First-principles data

compound, space group, case, functional, remark, formation energy [eV]
monoclinic CaAg6In6, "C2/m, no. 12", "neutral vacancy on the indium sublattice (site 2 of 3), vs. pure elements, 26 atoms/cell", PET-OMAD-S (machine-learned potential), -, 1.1
CsNa2P, Pmmn, "neutral H interstitial, 32-atom cell, from the pure elements", r²SCAN, -, 0.5
tetragonal FeCo5Ga2, "I4/mmm, no. 139", "neutral iron antisite on the gallium site, vs. pure elements, 32 atoms/cell", GGA-PBEsol, -, 0.4
Hf2Zr2VS10, C2/m, "neutral S interstitial, 30-atom cell, from the pure elements", r2SCAN+D3(BJ), -, 1.2
trigonal Zr3Ta2AlC2, "P3m1, no. 156", "neutral vacancy on the zirconium sublattice (site 3 of 3), vs. pure elements, 32 atoms/cell", HSE, doubtful: it includes the strain energy of another functional's geometry, 4.8
tetragonal IrAgCu6, "P4/mmm, no. 123", "neutral vacancy on the copper sublattice (next to 4 Ag and 8 Cu), vs. pure elements, 32 atoms/cell", SevenNet-0 (machine-learned potential), -, 0.4
trigonal K2Pb2AsSb, "P3m1, no. 156", "neutral vacancy on the antimony sublattice, vs. pure elements, 24 atoms/cell", GGA-PBEsol, doubtful, 1.3
orthorhombic Ga3NP2, "Imm2, no. 44", "neutral vacancy on the gallium sublattice (next to 1 N), vs. pure elements, 30 atoms/cell", MACE-MPA-0+D3(BJ) (machine-learned potential), -, 2.9
hexagonal Zr6GaBi2, "P-62m, no. 189", "neutral vacancy on the bismuth sublattice, vs. pure elements, 27 atoms/cell", HSE, doubtful: it includes the strain energy of another functional's geometry, 4.4
monoclinic Sn3Ge5Se2Te6, "Cm, no. 8", "neutral selenium antisite on the tin site (site 1 of 3), vs. pure elements, 48 atoms/cell", N12, doubtful: it includes the strain energy of another functional's geometry, 1.3
tetragonal Ca2Pt4AuSn3, "P-4m2, no. 115", "neutral vacancy on the platinum sublattice (site 1 of 3), vs. pure elements, 30 atoms/cell", WC, doubtful: it includes the strain energy of another functional's geometry, 1.2
Ta2NbSbO10, Cm, "neutral O vacancy (site 1 of 8), 28-atom cell, from the pure elements", MACE-MPA-0+D3(BJ) (machine-learned potential), -, 2.3